Simulation summary

Ag₆KF₃ (space group R-3m) was studied in r²SCAN, where its density equals 6.87 g/cm3, its energy relative to competing phases equals 50 meV atom⁻¹, its energy of cohesion equals 3.12 eV per atom and its Fermi-level density of states equals 0.14 per eV per atom. AgTaO₅Te (space group C2/m) was studied in r²SCAN, where its density equals 6.92 g/cm3, its energy relative to competing phases equals 62 meV atom⁻¹ and its energy of cohesion equals 5.16 eV per atom. Within r²SCAN+D4, SiOS (space group Cmc21) is found to have a density of 2.30 g/cm3 and an energy relative to competing phases of 39 meV atom⁻¹. Within r²SCAN+rVV10, Ba₃GeO (space group Pm-3m) is found to have a density of 5.45 g/cm3, an energy relative to competing phases of 35 meV atom⁻¹, an energy of cohesion of 4.25 eV per atom and a Fermi-level density of states of 0.02 per eV per atom. Within r²SCAN, PtCo₂Ti₂ (space group Cmcm) is found to have a density of 10.00 g/cm3, an energy relative to competing phases of 54 meV atom⁻¹, an energy of cohesion of 5.41 eV per atom and a Fermi-level density of states of 0.42 per eV per atom. Mn₂RbAsO (space group I4mm) was studied in r²SCAN, where its density equals 4.56 g/cm3 and its energy of cohesion equals 3.60 eV per atom. Cr₅Cu₂Se₈ (space group P-3m1) was studied in r²SCAN+rVV10, where its density equals 5.85 g/cm3, its energy relative to competing phases equals 58 meV atom⁻¹, its energy of cohesion equals 3.90 eV per atom and its Fermi-level density of states equals 0.17 per eV per atom. RhSc₃N (space group P4/nmm) was studied in r²SCAN, where its density equals 5.21 g/cm3, its energy relative to competing phases equals 54 meV atom⁻¹, its energy of cohesion equals 5.72 eV per atom and its Fermi-level density of states equals 0.40 per eV per atom. RhTe6Br3 (space group R-3c) (no spin) was studied in GGA-PBE, where its density equals 5.92 g/cm3 and its energy of cohesion equals 2.71 eV per atom. Within r²SCAN, NaRuP (space group P4/nmm) is found to have a density of 4.87 g/cm3, an energy of cohesion of 4.27 eV per atom and a Fermi-level density of states of 0.21 per eV per atom. In the lab, Fe3O4 (magnetite, Fd-3m) shows a density of 5.2 g/cm³ (synthetic). Fe3O4 (space group C2/m) was studied in r²SCAN+U, where its density equals 5.07 g/cm3 and its energy relative to competing phases equals 9 meV atom⁻¹. Within r²SCAN, Ru₂BaSi₂ (space group P6₂22) is found to have a density of 6.48 g/cm3, an energy relative to competing phases of 16 meV atom⁻¹, an energy of cohesion of 5.50 eV per atom and a Fermi-level density of states of 0.17 per eV per atom.